Simulation summary

r²SCAN gives a dilute Ta solute in MnFeCo2 (P4/mmm) a solution energy of Ta of -0.78 eV, a solution energy of Ta referenced to its chemical potential at saturation of -0.09 eV and a ΔV_rel(Ta) of 7.5 Å^3.
GGA-PBEsol gives a dilute Ta solute in ζ-Fe2N-type tungsten semicarbide a solution energy of Ta of -1.01 eV, a solution energy of Ta referenced to its chemical potential at saturation of -0.09 eV and a ΔV_rel(Ta) of 1.6 Å^3.